formula & system & method & remark & result \\
\hline
am-InGaZnO4 & O atom (bonded to 1 In, 2 Ga and 1 Zn; 3.93 Å from the defect) at an O vacancy (charge +2; the missing O was bonded to 1 In, 1 Ga and 2 Zn; nearest metals Zn at 1.9 Å, Ga at 2.1 Å, Zn at 2.5 Å, In at 3.0 Å and Ga at 3.1 Å) & LAK on r2SCAN geometries & such values missed their lab check; a learned potential made the glass & ¹⁷O quadrupole coupling C_Q (eQV_zz/h) -2.64 MHz \\
amorphous multicomponent oxide with In, Ga and Zn cations in a mole ratio of 2:2:1 & O atom (bonded to 2 In and 2 Ga at 1.88 to 2.43 Å), defect-free, melt-quenched sample 3 & HSE06 on r2SCAN geometries & such values missed their lab check; a learned potential made the glass & ¹⁷O quadrupole coupling C_Q (eQV_zz/h) 1.21 MHz \\
am-In2O3 & O atom (bonded to 4 In; 2.89 Å from the defect) at an O vacancy holding one H (charge +1; as H on metal; the missing O was bonded to 3 In; nearest metals In at 1.9 Å, In at 2.3 Å, In at 2.4 Å, In at 3.4 Å and In at 4.0 Å) & DFT (r2SCAN) & such values missed their lab check; a learned potential made the glass & ¹⁷O quadrupole coupling C_Q (eQV_zz/h) 1.15 MHz; quadrupolar asymmetry 0.01 \\
amorphous multicomponent oxide with In, Ga and Zn cations in a mole ratio of 1:1:4 & O atom (bonded to 2 In and 2 Zn; to 3 In and 1 Zn without the defect; 2.99 Å from the defect) at an O vacancy holding one H (charge +1; as H on metal; the missing O was bonded to 4 Zn; nearest metals Zn at 2.1 Å, Zn at 2.3 Å, Zn at 2.4 Å, Zn at 2.6 Å and Zn at 3.3 Å) & HSE06 on r2SCAN geometries & such values missed their lab check; a learned potential made the glass; includes a lasting rearrangement of the glass & ¹⁷O quadrupole coupling C_Q (eQV_zz/h) -2.22 MHz \\
amorphous multicomponent oxide with In, Ga and Zn cations in a mole ratio of 3:2:1 & O atom (bonded to 2 In and 1 Ga; 3.06 Å from the defect) at interstitial H (charge -1; as a hydroxyl; nearest metals Zn at 2.6 Å, Ga at 2.6 Å, In at 2.8 Å, Ga at 2.9 Å and Zn at 3.3 Å) & LAK on r2SCAN geometries & such values missed their lab check; a learned potential made the glass; metals trap two of the electrons, and in HSE06 such forms are almost never as stable as charge +1; includes a lasting rearrangement of the glass & ¹⁷O quadrupole coupling C_Q (eQV_zz/h) 4.94 MHz \\
amorphous In-Ga-Zn oxide (In:Ga:Zn = 1:3:2) & O atom (bonded to 1 In and 3 Zn at 1.94 to 2.14 Å), defect-free, quenched sample 2 & HSE06 on r2SCAN geometries & such values missed their lab check; a learned potential made the glass & ¹⁷O quadrupole coupling C_Q (eQV_zz/h) -2.85 MHz \\
amorphous multicomponent oxide with In, Ga and Zn cations in a mole ratio of 3:1:1 & O atom (bonded to 1 In, 1 Ga and 2 Zn; 2.99 Å from the defect) at an O vacancy holding one H (charge -1; as H on metal; the missing O was bonded to 3 In and 1 Ga; nearest metals Ga at 1.7 Å, In at 2.4 Å, In at 2.6 Å, In at 2.9 Å and In at 3.4 Å) & LAK on r2SCAN geometries & such values missed their lab check; a learned potential made the glass; it may ionize in a larger cell; metals trap two of the electrons, and in HSE06 such forms are almost never as stable as charge +1; includes a lasting rearrangement of the glass & ¹⁷O quadrupole coupling C_Q (eQV_zz/h) -2.59 MHz \\
amorphous In-Ga-Zn oxide (In:Ga:Zn = 1:1:2) & O atom (bonded to 1 In and 2 Zn; 2.78 Å from the defect) at interstitial H (charge -1; as H on metal; nearest metals In at 1.8 Å, In at 1.9 Å, Zn at 2.2 Å, Zn at 2.9 Å and Zn at 3.2 Å) & LAK on r2SCAN geometries & such values missed their lab check; a learned potential made the glass; usually not the lowest form at this charge; includes a lasting rearrangement of the glass; the sign means little, as η is near 1 & ¹⁷O quadrupole coupling C_Q (eQV_zz/h) 2.96 MHz \\
amorphous indium-gallium oxide (1:1 In:Ga) & O atom (bonded to 2 In and 1 Ga; 3.38 Å from the defect) at an O vacancy holding one H (charge -1; as H on metal; the missing O was bonded to 3 In; nearest metals In at 1.6 Å, In at 2.1 Å, Ga at 3.1 Å, In at 3.5 Å and In at 3.6 Å) & DFT (r2SCAN) & such values missed their lab check; a learned potential made the glass; it may ionize in a larger cell; metals trap two of the electrons, and in HSE06 such forms are almost never as stable as charge +1 & ¹⁷O quadrupole coupling C_Q (eQV_zz/h) 4.43 MHz; quadrupolar asymmetry 0.45 \\
amorphous Ga2O3 & O atom (bonded to 3 Ga; 2.61 Å from the defect) at an O vacancy holding one H (charge -1; as H on metal; the missing O was bonded to 3 Ga; nearest metals Ga at 1.5 Å, Ga at 1.7 Å, Ga at 2.2 Å, Ga at 2.9 Å and Ga at 3.4 Å) & LAK on r2SCAN geometries & such values missed their lab check; a learned potential made the glass; metals trap two of the electrons, and in HSE06 such forms are almost never as stable as charge +1; includes a lasting rearrangement of the glass & ¹⁷O quadrupole coupling C_Q (eQV_zz/h) 5.07 MHz \\
amorphous Ga-Zn oxide (Ga:Zn = 5:1) & O atom (bonded to 3 Ga; 3.67 Å from the defect) at interstitial H (charge +1; as a hydroxyl; nearest metals Ga at 2.4 Å, Ga at 2.6 Å, Ga at 2.6 Å, Ga at 2.8 Å and Ga at 3.4 Å) & DFT (r2SCAN) & such values missed their lab check; a learned potential made the glass; includes a lasting rearrangement of the glass & ¹⁷O quadrupole coupling C_Q (eQV_zz/h) 5.63 MHz; quadrupolar asymmetry 0.60 \\
amorphous indium-gallium oxide (3:1 In:Ga) & O atom (bonded to 3 In at 2.05 to 2.14 Å), defect-free, melt-quenched sample 2 & HSE06 on r2SCAN geometries & such values missed their lab check; a learned potential made the glass & ¹⁷O quadrupole coupling C_Q (eQV_zz/h) 5.21 MHz \\
amorphous gallium-zinc oxide (1:5 Ga:Zn) & O atom (bonded to 3 Zn; 3.05 Å from the defect) at an O vacancy (charge 0; the missing O was bonded to 4 Zn; nearest metals Zn at 1.5 Å, Zn at 1.7 Å, Zn at 2.0 Å, Zn at 2.1 Å and Zn at 2.8 Å) & HSE06 on r2SCAN geometries & such values missed their lab check; a learned potential made the glass & ¹⁷O quadrupole coupling C_Q (eQV_zz/h) 5.01 MHz \\
amorphous multicomponent oxide with In, Ga and Zn cations in a mole ratio of 5:1:3 & O atom (bonded to 3 In and 1 Zn at 2.02 to 2.40 Å), defect-free, melt-quenched sample 1 & r2SCAN with semicore states & such values missed their lab check; a learned potential made the glass & ¹⁷O quadrupole coupling C_Q (eQV_zz/h) 3.24 MHz \\
amorphous multicomponent oxide with In, Ga and Zn cations in a mole ratio of 4:2:3 & O atom (bonded to 1 In, 1 Ga and 1 Zn; 3.36 Å from the defect) at interstitial H (charge -1; as a hydroxyl; nearest metals Zn at 2.7 Å, Ga at 2.7 Å, Zn at 2.7 Å, In at 2.8 Å and In at 3.0 Å) & LAK on r2SCAN geometries & such values missed their lab check; a learned potential made the glass; metals trap two of the electrons, and in HSE06 such forms are almost never as stable as charge +1; includes a lasting rearrangement of the glass & ¹⁷O quadrupole coupling C_Q (eQV_zz/h) 3.94 MHz \\
amorphous multicomponent oxide with In, Ga and Zn cations in a mole ratio of 10:1:1 & O atom (neighbours In at 2.04 Å (which has 5 O), In at 2.22 Å (5 O), In at 2.24 Å (6 O); 2.84 Å from the defect) at an O vacancy holding one H (charge -1; as H on metal; the missing O was bonded to 4 In; nearest metals In at 2.2 Å, In at 2.4 Å, In at 2.5 Å, In at 2.6 Å and In at 2.6 Å) & HSE06 on r2SCAN geometries & such values missed their lab check; a learned potential made the glass; it may ionize in a larger cell; metals trap two of the electrons, and in HSE06 such forms are almost never as stable as charge +1 & ¹⁷O quadrupole coupling C_Q (eQV_zz/h) 4.55 MHz; quadrupolar asymmetry 0.60 \\
amorphous indium-gallium oxide (1:5 In:Ga) & O atom (bonded to 1 In and 2 Ga; 2.53 Å from the defect) at an O vacancy (charge 0; the missing O was bonded to 3 Ga; nearest metals Ga at 1.4 Å, Ga at 1.5 Å, Ga at 2.3 Å, Ga at 2.7 Å and Ga at 3.4 Å) & HSE06 on r2SCAN geometries & such values missed their lab check; a learned potential made the glass; includes a lasting rearrangement of the glass & ¹⁷O quadrupole coupling C_Q (eQV_zz/h) 4.38 MHz \\
amorphous multicomponent oxide with In, Ga and Zn cations in a mole ratio of 2:1:2 & O atom (bonded to 3 In and 1 Ga; to 2 In and 1 Ga without the defect; 3.31 Å from the defect) at an O vacancy holding two H (charge 0; as two H on metals; the missing O was bonded to 2 In, 1 Ga and 1 Zn; nearest metals Zn at 1.9 Å, In at 2.2 Å, Ga at 2.3 Å, In at 2.6 Å and Zn at 3.1 Å) & LAK on r2SCAN geometries & such values missed their lab check; a learned potential made the glass; includes a lasting rearrangement of the glass & ¹⁷O quadrupole coupling C_Q (eQV_zz/h) 4.31 MHz \\
amorphous multicomponent oxide with In, Ga and Zn cations in a mole ratio of 2:3:1 & O atom (bonded to 3 In; 3.10 Å from the defect) at interstitial H (charge -1; as H on metal; nearest metals Ga at 1.6 Å, In at 2.2 Å, Ga at 3.0 Å, Zn at 3.0 Å and Ga at 3.3 Å) & HSE06 on r2SCAN geometries & such values missed their lab check; a learned potential made the glass; usually not the lowest form at this charge; includes a lasting rearrangement of the glass & ¹⁷O quadrupole coupling C_Q (eQV_zz/h) 6.49 MHz \\
amorphous indium-zinc oxide (1:1 In:Zn) & O atom (bonded to 3 In at 2.05 to 2.12 Å), defect-free, melt-quenched sample 4 & LAK on r2SCAN geometries & such values missed their lab check; a learned potential made the glass & ¹⁷O quadrupole coupling C_Q (eQV_zz/h) 5.02 MHz \\
amorphous In-Ga oxide (In:Ga = 2:1) & O atom (bonded to 2 In and 2 Ga; 3.28 Å from the defect) at interstitial H (charge +1; as a hydroxyl; nearest metals Ga at 2.3 Å, Ga at 2.5 Å, In at 2.7 Å, In at 3.1 Å and In at 3.3 Å) & LAK on r2SCAN geometries & such values missed their lab check; a learned potential made the glass; includes a lasting rearrangement of the glass & ¹⁷O quadrupole coupling C_Q (eQV_zz/h) 2.69 MHz \\
amorphous multicomponent oxide with In, Ga and Zn cations in a mole ratio of 1:2:1 & O atom (bonded to 1 In and 2 Ga; to 1 In, 2 Ga and 1 Zn without the defect; 2.88 Å from the defect) at an O vacancy (charge +2; the missing O was bonded to 1 In, 2 Ga and 1 Zn; nearest metals Ga at 2.4 Å, Zn at 2.5 Å, In at 2.5 Å, Ga at 2.8 Å and Ga at 3.6 Å) & DFT (r2SCAN) & such values missed their lab check; a learned potential made the glass & ¹⁷O quadrupole coupling C_Q (eQV_zz/h) 4.49 MHz; quadrupolar asymmetry 0.89 \\
amorphous In-Zn oxide (In:Zn = 1:5) & O atom (bonded to 1 In and 3 Zn; 2.96 Å from the defect) (the higher in coupling of 2 such) at an O vacancy holding one H (charge +1; as H on metal; the missing O was bonded to 4 Zn; nearest metals Zn at 1.9 Å, Zn at 2.0 Å, Zn at 2.0 Å, Zn at 2.8 Å and Zn at 3.1 Å) & LAK on r2SCAN geometries & such values missed their lab check; a learned potential made the glass & ¹⁷O quadrupole coupling C_Q (eQV_zz/h) 2.56 MHz \\